r2SCAN meta-GGA predicts that an O atom (bonded to 2 In and 1 Ga; 2.97 Å from the defect) at interstitial H (charge -1; as a hydroxyl; nearest metals In at 2.3 Å, Ga at 2.5 Å, In at 2.5 Å, Ga at 2.8 Å and Zn at 3.0 Å) in a-InGaZnO4 obtained at a quenching rate of 3 K ps⁻¹ (remark: not checked against measurements; a learned potential made the glass; metals trap two of the electrons, and in HSE06 such forms are almost never as stable as charge +1; without the cell's charged background, about 0.2 eV higher per unit of positive charge; with the core hole its sign may differ) has an initial-state O 1s binding-energy shift (relative to its element's mean in the defect-free film) of -0.23 eV and an initial-state O 1s binding-energy shift (relative to the same atom without the defect) of 0.05 eV.